Computed values

crystal  case  method  remark  log10[uptake rate on Ru(0001) / uptake rate on Si3N4] at 150 °C  log10[uptake rate on Ru(0001) / uptake rate on Si3N4] at 250 °C  log10[uptake rate on Ru(0001) / uptake rate on Si3N4] at 350 °C
clean Ru(0001) vs. a-Si3N4 bearing 4.3 NH2/nm² and 4.3 NH/nm²  initial uptake of bis(ethylcyclopentadienyl)ruthenium after the inhibitor methoxytrimethylsilane (100 Pa; a full layer wherever it stays), precursor at 10 Pa  transition-state theory on optB88-vdW//r2SCAN+rVV10 (no better than guessing on published processes)  r2SCAN+rVV10 missed its lab check on sticking probabilities; first steps on ideal surfaces, not a film's selectivity; one patch of a glass that a learned potential made; the slab has a lower form; this approach missed its lab check on selectivity; uptake on Ru(0001) is rough; uptake on Si3N4 is rough  9.9  7.9  6.7